Calculated properties

According to HSE, Ba3Pb2Nb4O15 (space group P3m1) has a calculated band gap of 4.19 eV.
According to HSE03, the (001) face of orthorhombic intermetallic Hf6CuZn5 (space group Immm) (film thickness 20.7 Å) has a calculated band gap of 0.00 eV.
At the r²SCAN level, the (11-20) surface of Cd3Zn2SeTe4 (space group R3m) (8.8 Å film) shows a calculated band gap of 1.88 eV.
At the HSE12s level, monoclinic zirconium tin selenide (Zr2Sn3Se10) (space group C2/m) shows a calculated band gap of 1.18 eV.
According to r²SCAN, orthorhombic intermetallic Cu5AlZnGa (space group Fmm2) has a calculated band gap of 0.00 eV.
According to mBEEF, monoclinic K2PdSSe (space group Cm) has a calculated band gap of 1.45 eV.
According to GGA-PBEsol, the (11-20) face of hexagonal intermetallic HfCuZn (space group P-6m2) (film thickness 10.7 Å) has a calculated band gap of 0.00 eV.
At the r2SCAN+SOC level, rhombohedral barium zirconium phosphide (BaZrP2) (space group R-3m) shows a calculated band gap of 0.00 eV.